Calculated properties

We ran r2SCAN+rVV10 on BiYb2K2As (P4mm) and found that its mean electron mass is 0.74 electron masses. When KAtBr4 (I4/mcm) is calculated with r2SCAN+rVV10, the mean electron mass is 0.64 electron masses. We ran r2SCAN on CeNa2Rb2O4 (C2/m) and found that its mean electron mass is 43.00 electron masses. We ran r2SCAN+rVV10 on Zn2TlKCl8 (C2/m) and found that its mean electron mass is 1.30 electron masses. We ran r2SCAN+rVV10 on Mg3CdSe4 (P-43m) and found that its mean electron mass is 0.20 electron masses. When PdCeRa2O6 (Fm-3m) is calculated with r2SCAN, the mean electron mass is 7.40 electron masses. We ran r2SCAN+rVV10 on SnHgCl2 (R-3m) and found that its mean electron mass is 0.47 electron masses. When NpSnBr6 (C2/m) is calculated with r2SCAN+rVV10, the mean electron mass is 9.20 electron masses. When UK2O3S (Immm) is calculated with r2SCAN, the mean electron mass is 32.00 electron masses. We ran r2SCAN+rVV10 on Ca2Tl3Cl7 (Cmmm) and found that its mean electron mass is 0.78 electron masses. When Li2(O2)Br2 (C2/m) is calculated with r2SCAN+rVV10, the mean electron mass is 13.00 electron masses. We ran r2SCAN on UPb2SrO8 (Cmmm) and found that its mean electron mass is 0.78 electron masses. When FeNaSe2 (C2/c) is calculated with r2SCAN, the mean electron mass is 5.10 electron masses. When Cs2SiBrCl5 (I4mm) is calculated with r2SCAN+rVV10, the mean electron mass is 0.61 electron masses. We ran r2SCAN on Ag2BiF6 (C2/m) and found that its mean electron mass is 9.40 electron masses. When C13H14N4O3S (P-1) is calculated with r2SCAN+rVV10, the mean electron mass is 3.50 electron masses.